An In atom (bonded to 6 O; 3.02 Å from the defect) at interstitial H (charge -1; as a hydroxyl; nearest metals In at 2.4 Å, Zn at 2.5 Å, Ga at 2.6 Å, Zn at 2.9 Å and In at 3.0 Å) in a-InGaZnO₄ was studied in DFT-r2SCAN (remark: such values missed their lab check, which had only other elements; a learned potential made the glass; the structure isn't a minimum in HSE06; it may ionize in a larger cell; metals trap two of the electrons, and in HSE06 such forms are almost never as stable as charge +1), where its QCC C_Q for In-115 equals -269 MHz and its quadrupole asymmetry parameter η equals 0.40.